According to r2SCAN+rVV10, amorphous ZrO2-BaO (molar ratio 62:38) (remark: a learned potential made the glass; this method failed its lab check; its conductivities tend to be low) has a thermal conductivity (Allen-Feldman, 100 K) of 0.344 W m⁻¹ K⁻¹, a thermal conductivity (Allen-Feldman, 150 K) of 0.456 W m⁻¹ K⁻¹, a thermal conductivity (Allen-Feldman, 200 K) of 0.535 W m⁻¹ K⁻¹, a thermal conductivity (Allen-Feldman, 250 K) of 0.589 W m⁻¹ K⁻¹, a thermal conductivity (Allen-Feldman, 400 K) of 0.672 W m⁻¹ K⁻¹ and a thermal conductivity (Allen-Feldman, 500 K) of 0.696 W m⁻¹ K⁻¹.

According to DFT-r2SCAN, amorphous Zr0.51Hf0.49O1.13N0.58 (remark: a learned potential made the glass) has a static dielectric constant of 27.525.

At the r2SCAN+rVV10 level, amorphous SiO2-P2O5-TiO2 (molar ratio 63.5:17.6:18.8) (remark: a learned potential made the glass; this method failed its lab check; its conductivities tend to be low) shows a thermal conductivity (Allen-Feldman, 600 K) of 0.966 W m⁻¹ K⁻¹.

At the r2SCAN with HSE06's shift level, amorphous TiO2-GeO2-HfO2 (21 mol% GeO2 and 10 mol% HfO2, balance TiO2) (remark: a learned potential made the glass) shows a theoretical optical band gap (Tauc) of 4.192 eV and an optical constant n at 633 nm of 2.211.

At the r2SCAN+rVV10 level, amorphous Se44Ge36As20 (remark: a learned potential made the glass) shows a Born effective charge averaged over As atoms of 0.02 e, a Born effective charge averaged over Ge atoms of 2.11 e and a Born effective charge averaged over Se atoms of -1.70 e.

According to r2SCAN with HSE06's shift, amorphous Al2O3-B2O3-SiO2 (molar ratio 28.5:25.4:46.2) (remark: a learned potential made the glass) has a theoretical optical band gap (Tauc) of 6.907 eV and an optical constant n at 633 nm of 1.511.

According to DFT-r2SCAN, amorphous Si78Ca22 oxynitride with 70% N (remark: a learned potential made the glass) has a static dielectric constant of 9.377.

According to r2SCAN+rVV10, amorphous As11Sb10Se79 (remark: a learned potential made the glass; its conductivities tend to be high) has a κ_min (Cahill-Pohl, 300 K) of 0.24 W m⁻¹ K⁻¹, a high-temperature k_min from the Cahill model of 0.24 W m⁻¹ K⁻¹, a longitudinal acoustic (LA) sound velocity vLA of 2.05 km s⁻¹ and a transverse acoustic velocity of 1.07 km s⁻¹.

According to r2SCAN+rVV10, amorphous In61Zn39 oxide (remark: a learned potential made the glass) has a phonon heat capacity Cv(500 K) in the harmonic approximation of 0.453 J g⁻¹ K⁻¹ and a phonon heat capacity Cv(600 K) in the harmonic approximation of 0.465 J g⁻¹ K⁻¹.

At the DFT-r2SCAN level, amorphous Fe75.8Si13B9Nb2Ag0.2 (remark: a learned potential made the glass) shows a phonon heat capacity Cv(500 K) in the harmonic approximation of 0.480 J g⁻¹ K⁻¹ and a phonon heat capacity Cv(600 K) in the harmonic approximation of 0.487 J g⁻¹ K⁻¹.

At the r2SCAN+rVV10 level, amorphous Si0.76La0.18Al0.06O0.6N0.86 (remark: a learned potential made the glass; this method failed its lab check; its conductivities tend to be low) shows an Allen–Feldman (AF) thermal conductivity at T = 300 K of 0.884 W m⁻¹ K⁻¹ and a thermal diffusivity a (T = 300 K) of 0.449 mm²/s.

According to r2SCAN+rVV10, amorphous In0.88Sn0.12O1.56 (remark: a learned potential made the glass) has a phonon heat capacity Cv(500 K) in the harmonic approximation of 0.415 J g⁻¹ K⁻¹ and a phonon heat capacity Cv(600 K) in the harmonic approximation of 0.426 J g⁻¹ K⁻¹.

According to r2SCAN with HSE06's shift, amorphous Sb42Se35Te23 (remark: a learned potential made the glass) has an optical constant n at 1550 nm of 4.183.

According to r2SCAN+rVV10, amorphous Si39S36Ge25 (remark: a learned potential made the glass) has a phonon heat capacity Cv(500 K) in the harmonic approximation of 0.577 J g⁻¹ K⁻¹ and a phonon heat capacity Cv(600 K) in the harmonic approximation of 0.588 J g⁻¹ K⁻¹.

According to DFT-HSE06, a Ga vacancy defect in amorphous Ga40O60 (mean over sites) (remark: this method missed its lab check; a learned potential made the glass) has a vertical defect level above Ev, charge state -2 to -3 of 3.64 eV and an energy separation from the vertical -2 → -3 level up to the conduction band edge of 0.11 eV.

According to DFT-HSE06, amorphous Se50.6Te28.4Si13Ga8 (remark: a learned potential made the glass) has a theoretical bandgap without tail states of 1.694 eV.

According to DFT-HSE06, a substitutional C impurity at the O site in amorphous O60Y40 (mean over sites) (remark: this method missed its lab check; a learned potential made the glass) has a vertical defect level above Ev, charge state 0 to +1 of 2.06 eV, an energy separation from the vertical 0 → +1 level up to the conduction band edge of 3.14 eV, a vertical defect level above Ev, charge state -1 to 0 of 1.94 eV, an energy separation from the vertical -1 → 0 level up to the conduction band edge of 3.26 eV, a vertical defect level above Ev, charge state -1 to -2 of 4.52 eV and an energy separation from the vertical -1 → -2 level up to the conduction band edge of 0.68 eV.

According to r2SCAN+rVV10, amorphous Al2O3-ZnO-In2O3 (molar ratio 28.9:51.9:19.3) (remark: a learned potential made the glass; this method failed its lab check; its conductivities tend to be low) has a thermal conductivity (Allen-Feldman, 600 K) of 0.974 W m⁻¹ K⁻¹.

According to r2SCAN with HSE06's shift, amorphous As29Ge10In9Se52 (remark: a learned potential made the glass; this method failed a lab check: Tauc gap, between like materials) has a theoretical optical band gap (Tauc) of 1.400 eV.

According to r2SCAN+rVV10, amorphous Se38Te27Ge24Sn11 (remark: a learned potential made the glass; this method failed its lab check; its conductivities tend to be low) has a thermal conductivity (Allen-Feldman, 600 K) of 0.144 W m⁻¹ K⁻¹.

At the r2SCAN+rVV10 level, amorphous Hf0.78Si0.22O0.8N0.8 (remark: a learned potential made the glass) shows a Born effective charge averaged over Hf atoms of 4.76 e, a Born effective charge averaged over N atoms of -3.06 e, a Born effective charge averaged over O atoms of -2.54 e and a Born effective charge averaged over Si atoms of 3.45 e.

At the DFT-HSE06 level, a substitutional In impurity at the Al site in amorphous Al25O62.5Si12.5 (mean over sites) (remark: this method missed its lab check; a learned potential made the glass; HSE06 spreads holes too much in silica; only 3 of 6 sites gave a value) shows a vertical defect level above Ev, charge state 0 to -1 of 5.92 eV and an energy separation from the vertical 0 → -1 level up to the conduction band edge of -0.22 eV.

According to r2SCAN+rVV10, amorphous Si92Al8 oxynitride with 30% N (remark: a learned potential made the glass) has a ρ of 2.535 g/cm3, an elastic modulus (E) of 125.921 GPa, an average cation coordination of 3.987, an average distance between bonded atoms of 1.677 Å and an energy of formation ΔEf of -2.309 eV atom⁻¹.

At the r2SCAN+rVV10 level, amorphous As25Se54Te21 (remark: a learned potential made the glass) shows a phonon heat capacity Cv(500 K) in the harmonic approximation of 0.279 J g⁻¹ K⁻¹ and a phonon heat capacity Cv(600 K) in the harmonic approximation of 0.280 J g⁻¹ K⁻¹.

According to DFT-r2SCAN, amorphous Si65Ta13Y12Al10 oxide (remark: a learned potential made the glass) has a theoretical band gap including tail states of 3.975 eV.

At the r2SCAN+rVV10 level, amorphous Zn64Sn31In5 oxide (remark: a learned potential made the glass; this method failed its lab check; its conductivities tend to be low) shows an Allen–Feldman (AF) thermal conductivity at T = 300 K of 0.795 W m⁻¹ K⁻¹ and a thermal diffusivity a (T = 300 K) of 0.300 mm²/s.

According to r2SCAN+rVV10, amorphous ZrO2-BaO-HfO2 (molar ratio 52:33:15) (remark: a learned potential made the glass) has a Born effective charge averaged over Ba atoms of 2.79 e, a Born effective charge averaged over Hf atoms of 4.59 e, a Born effective charge averaged over O atoms of -2.47 e and a Born effective charge averaged over Zr atoms of 4.82 e.

At the r2SCAN with HSE06's shift level, amorphous Sb29Ge17Te54 (remark: a learned potential made the glass) shows an optical constant n at 1550 nm of 5.171.

At the DFT-r2SCAN level, amorphous Zr78Al13Ta9 (remark: a learned potential made the glass) shows a ρ of 6.897 g/cm3, an average coordination number of 12.263, an average distance between bonded atoms of 3.138 Å and an energy of formation ΔEf of 0.001 eV atom⁻¹.

According to a learned potential, amorphous Si92Mg8 oxide has a ρ of 2.236 g/cm3, an atomic density of 67.197 atoms/nm³ and a mean coordination of the cations of 4.031.

According to r2SCAN+rVV10, amorphous Te38Se29Si21Ge12 (remark: a learned potential made the glass) has a phonon heat capacity Cv(100 K) in the harmonic approximation of 0.191 J g⁻¹ K⁻¹, a phonon heat capacity Cv(150 K) in the harmonic approximation of 0.227 J g⁻¹ K⁻¹, a phonon heat capacity Cv(200 K) in the harmonic approximation of 0.248 J g⁻¹ K⁻¹, a phonon heat capacity Cv(250 K) in the harmonic approximation of 0.260 J g⁻¹ K⁻¹, a phonon heat capacity Cv(300 K) in the harmonic approximation of 0.268 J g⁻¹ K⁻¹ and a phonon heat capacity Cv(400 K) in the harmonic approximation of 0.277 J g⁻¹ K⁻¹.

According to r2SCAN+rVV10, amorphous Te53As35Sb12 (remark: a learned potential made the glass; this method failed its lab check; its conductivities tend to be low) has a thermal conductivity (Allen-Feldman, 600 K) of 0.138 W m⁻¹ K⁻¹.